First-principles data

Calculations on InNi$_{3}$ (P6$_{3}$/mmc) (+4.5% biaxial strain in the (11-20) plane) with N12 yield a N(E) within ~0.2 eV of E$_{F}$ of 1.345 states/eV per atom, a spin polarization near the Fermi level of -17.40 % and a largest single-site spin moment (m$_{max}$) of 0.093 Bohr magnetons. With DFT-PBEsol, we obtain for AlCuW (Fmmm) a N(E) within ~0.2 eV of E$_{F}$ of 0.444 states/eV per atom, a direction-averaged Drude plasma frequency of 4.000 eV and a (ρλ)_avg over directions of 14.75 10⁻¹⁶ Ω m². With DFT (LDA), we obtain for AlZn$_{3}$ (P6$_{3}$/mmc) a N(E) within ~0.2 eV of E$_{F}$ of 0.292 states/eV per atom. Calculations on PbMn (P2$_{1}$3) with DFT (LDA) yield a N(E) within ~0.2 eV of E$_{F}$ of 0.762 states/eV per atom, a spin polarization near the Fermi level of -48.95 % and a largest single-site spin moment (m$_{max}$) of 4.163 Bohr magnetons. With DFT-PBEsol, we obtain for Si$_{2}$GeSn (R3m) (+1.6% biaxial strain in the (0001) plane) a N(E) within ~0.2 eV of E$_{F}$ of 0.057 states/eV per atom, a ΔE vs. the undeformed cell of 5.132 meV per atom and a mean in-plane stress (negative in compression) of 2.232 GPa. Calculations on CoPdP (P4/nmm) with DFT-PBEsol yield a N(E) within ~0.2 eV of E$_{F}$ of 0.249 states/eV per atom. With optB88-vdW, we obtain for Pd$_{2}$PtMg (P4/mmm) a N(E) within ~0.2 eV of E$_{F}$ of 0.937 states/eV per atom. Calculations on SrMgCu2Si2 (P-3m1) with HSEsol yield a N(E) within ~0.2 eV of E$_{F}$ of 0.333 states/eV per atom, a Voigt–Reuss–Hill shear modulus of 52.30 GPa, an aggregate Young's modulus Y (VRH) of 127.7 GPa, an elastic stiffness constant C$_{11}$ of 178.6 GPa, an elastic stiffness constant C$_{12}$ of 44.57 GPa and an elastic stiffness constant C$_{13}$ of 35.34 GPa. Calculations on EuCo2Ge2 (I4/mmm) with HSEsol yield a N(E) within ~0.2 eV of E$_{F}$ of 0.266 states/eV per atom, a spin polarization near the Fermi level of 20.51 % and a largest single-site spin moment (m$_{max}$) of 6.912 Bohr magnetons. Calculations on AlMgBa (I4/mmm) (-2% uniaxial strain along [110]) with HSEsol yield a N(E) within ~0.2 eV of E$_{F}$ of 0.545 states/eV per atom, a ΔE vs. the undeformed cell of 1.824 meV per atom and a σ$_{uniaxial}$ (tensile > 0) of -1.020 GPa. Calculations on Pt$_{2}$LaAs$_{2}$ (I4/mmm) with DFT-PBEsol yield a N(E) within ~0.2 eV of E$_{F}$ of 0.457 states/eV per atom, a Voigt–Reuss–Hill shear modulus of 34.29 GPa, an aggregate Young's modulus Y (VRH) of 94.96 GPa, an elastic stiffness constant C$_{11}$ of 184.8 GPa, an elastic stiffness constant C$_{12}$ of 112.5 GPa and an elastic stiffness constant C$_{13}$ of 113.2 GPa. With optB88-vdW, we obtain for AgPd$_{2}$Sr$_{2}$ (Immm) a N(E) within ~0.2 eV of E$_{F}$ of 0.332 states/eV per atom. Calculations on CuAg$_{7}$ (Fmmm) with SCAN+rVV10 yield a N(E) within ~0.2 eV of E$_{F}$ of 0.264 states/eV per atom. With MS-PBEl, we obtain for In$_{2}$AlMgSr$_{2}$ (Cm) (+1.5% uniaxial strain along [010]) a N(E) within ~0.2 eV of E$_{F}$ of 0.411 states/eV per atom, a ΔE vs. the undeformed cell of 1.618 meV per atom and a σ$_{uniaxial}$ (tensile > 0) of 0.860 GPa. With DFT-r2SCAN, we obtain for PdCo$_{3}$Fe$_{2}$ (P4mm) (on the lattice of Fe2Co3Ni) a N(E) within ~0.2 eV of E$_{F}$ of 0.576 states/eV per atom, a spin polarization near the Fermi level of -53.06 % and a largest single-site spin moment (m$_{max}$) of 2.921 Bohr magnetons. With DFT-r2SCAN, we obtain for Al$_{7}$AuCa$_{2}$ (P-4m2) (remark: doubtful) a N(E) within ~0.2 eV of E$_{F}$ of 0.170 states/eV per atom. With optB88-vdW, we obtain for MoSnS$_{4}$ (Cm) a N(E) within ~0.2 eV of E$_{F}$ of 0.356 states/eV per atom. Calculations on ScRuRh2B (P4/mmm) with revTPSS yield a N(E) within ~0.2 eV of E$_{F}$ of 0.495 states/eV per atom. Calculations on GaPdSrBa (R3m) (at 2 GPa) with HSE03 yield a N(E) within ~0.2 eV of E$_{F}$ of 0.878 states/eV per atom and an average v$_{F}$ of 3.661 10⁵ m/s. Calculations on AgCoZnGa (F-43m) with HSE03 yield a N(E) within ~0.2 eV of E$_{F}$ of 0.206 states/eV per atom, a spin polarization near the Fermi level of -10.95 % and a largest single-site spin moment (m$_{max}$) of 1.930 Bohr magnetons. With DFT-r2SCAN, we obtain for D022 Pt$_{3}$Ta a N(E) within ~0.2 eV of E$_{F}$ of 0.352 states/eV per atom, an average v$_{F}$ of 5.721 10⁵ m/s, a direction-averaged Drude plasma frequency of 4.606 eV, a ħω_p,ab of 4.296 eV, a Drude plasma energy ħω_p along the c axis of 5.172 eV and a (ρλ)_avg over directions of 14.89 10⁻¹⁶ Ω m². With DFT-PBEsol, we obtain for TaHf$_{3}$N (Pm-3m) a N(E) within ~0.2 eV of E$_{F}$ of 0.549 states/eV per atom, a Voigt–Reuss–Hill shear modulus of 105.3 GPa, an aggregate Young's modulus Y (VRH) of 264.9 GPa, an elastic stiffness constant C$_{11}$ of 302.2 GPa, an elastic stiffness constant C$_{12}$ of 122.0 GPa and an elastic stiffness constant C$_{44}$ of 116.9 GPa. With DFT-PBEsol, we obtain for Al$_{5}$Ir (Pmmm) (+2.4% biaxial strain in the (010) plane) a N(E) within ~0.2 eV of E$_{F}$ of 0.359 states/eV per atom, a ΔE vs. the undeformed cell of 10.14 meV per atom and a mean in-plane stress (negative in compression) of 4.384 GPa. Calculations on MoZrC$_{2}$ (R3m) with r2SCAN+SOC yield a N(E) within ~0.2 eV of E$_{F}$ of 0.656 states/eV per atom.